formula, symmetry, theory, result
MgZnSSe, P63mc, DD-r2SCANH, theoretical lowest direct band-gap energy E_dir 3.679 eV
orthorhombic BaScAgTeSe2, No. 36, DFT-PBEsol, volume per atom 26 Å³ per atom